First-principles data

[DFT-PBEsol] Sc4La3BiO12 (P1): density = 6.272 g/cm³, mean distance to the nearest neighbour = 2.125 Å, lattice constant a = 5.712 Å, lattice constant b = 5.713 Å, lattice constant c = 9.894 Å, mean distance from Bi to its 4 nearest neighbours = 2.320 Å
[revM11] Cs2SnBr2Cl2I2 (Fmmm): calculated band gap = 6.41 eV
[SevenNet-0 (machine-learned potential)] beta-molybdenum digermanide, uniaxial [001] strain of +1.6%, laterally clamped (remark: without LO-TO splitting): highest zone-center phonon = 205 cm-1
[DFT (r2SCAN)] trirutile-type MgBi2O6, (001) biaxial strain, ε_∥ = +1%, ε_⊥ = 0: lowest optical phonon at the zone centre (negative if imaginary) = 68.23 cm⁻¹
[BLYP] SrCu2In2 (I4/mmm): calculated band gap = 0.00 eV
[DFT-PBEsol] BaCaCu (I4mm): lowest optical phonon at the zone centre (negative if imaginary) = 69.47 cm⁻¹, resistivity from phonons at 300 K (in the basal plane) = 43.33 μΩ cm, resistivity from phonons at 300 K (along c) = 44.74 μΩ cm, electron-phonon coupling constant λ = 0.454, electrons' mean free path at 300 K = 4.262 nm
[DFT (r2SCAN)] MgCd5Zn4Sn2 (I4/mmm): density = 7.422 g/cm³, mean distance to the nearest neighbour = 2.921 Å, lattice constant a = 4.328 Å, lattice constant c = 25.93 Å, mean distance from Mg to its 8 nearest neighbours = 2.914 Å, mean distance from Cd to its 8 nearest neighbours = 2.969 Å
[DFT (r2SCAN)] KAgC2 (P4/mmm), -0.75% biaxial strain in the (110) plane: volume = 23.6 Å³/atom
[DFT (r2SCAN)] CaIn2TiO6 (R3), under 3 GPa (remark: without LO-TO splitting): highest zone-center phonon = 658 cm-1
[hybrid DFT (HSE06)] V2Te (I4/mmm): volume = 15.5 Å³/atom
[hybrid DFT (HSE06)] ScNaSe2 (R3m): calculated band gap = 2.40 eV
[DFT (LDA)] TiNbN2 (Pmm2): density of states within about 0.2 eV of the Fermi level = 0.612 states/eV per atom, mean Fermi velocity = 2.820 10⁵ m/s
[MGGAC] ZrTiVS6 (P3m1), lattice fixed to that of ZrTiSnS6: density of states within about 0.2 eV of the Fermi level = 0.364 states/eV per atom, spin polarisation near the Fermi level = 94.57 %, largest spin moment on one atom = 1.405 μB
[r²SCAN+rVV10] YCo2P2 (I4/mmm): volume = 13.6 Å³/atom
[SCAN] Al2GeTe (I-42d): calculated band gap = 1.27 eV
[DFT (r2SCAN)] cobalt sulfoantimonide (Pmn2_1), lattice fixed to that of CoAsS: density of states within about 0.2 eV of the Fermi level = 0.054 states/eV per atom
[PET-OMAD-S (machine-learned potential)] YScCTe (P-6m2): shear modulus (Hill average) = 65.04 GPa, Young's modulus (Hill average) = 159.1 GPa, elastic constant C11 = 168.5 GPa, elastic constant C12 = 48.82 GPa, elastic constant C13 = 61.51 GPa, elastic constant C33 = 184.2 GPa
[DFT (r2SCAN)] CdZn3Se3Te (Cm), +1.5% [001] uniaxial strain: volume = 25.8 Å³/atom
[DFT-PBEsol] TiAl3-type Pd3In (I4/mmm): resistivity from phonons at 300 K (in the basal plane) = 5.167 μΩ cm, resistivity from phonons at 300 K (along c) = 3.734 μΩ cm, electron-phonon coupling constant λ = 0.127, electrons' mean free path at 300 K = 25.03 nm
[MACE-MPA-0+D3(BJ) (machine-learned potential)] C6N6O3 (P6_3/m): formation energy = 0.00 eV/atom
[PET-OMAD-S (machine-learned potential)] ZnTl2Se4 (I-4): elastic constant C44 = 22.26 GPa, Poisson's ratio (Hill average) = 0.261, longitudinal speed of sound in a polycrystal = 2.758 km/s, transverse speed of sound in a polycrystal = 1.567 km/s, elastic Debye temperature = 172.6 K
[DFT (r2SCAN)] CaMgIn (P4/nmm), under 3 GPa: change in volume = -6.676 %
[vdW-DF3-opt1] Sr2PdAlGa2 (P-6m2): density of states within about 0.4 eV of the Fermi level = 0.601 states/eV per atom, energy of mixing from Sr2PdGa3 and Sr2PdAl3 in the P-6m2 structure = -1.460 meV/atom
[SevenNet-0 (machine-learned potential)] CuAs3O8 (C2/m): lowest optical phonon at the zone centre (negative if imaginary) = 59.14 cm⁻¹